First-principles data

| Formula | System | Functional | Remark | Formation energy relative to 0.5 perovskite SrTiO3 + 0.5 perovskite LaScO3 [meV per formula unit] |
|---|---|---|---|---|
| (001)-oriented SrTiO3/LaScO3 perovskite superlattice | period of 1 + 1 cation planes, relaxed to zero stress | PBEsol | not checked against measurements | 80.9 |